First-principles data

When tetragonal Ru2NiAl2 (space group I4mm) is calculated with r2SCAN, the density of electronic states g(E) within roughly 0.2 eV on either side of the Fermi level is 0.979 states/eV per atom.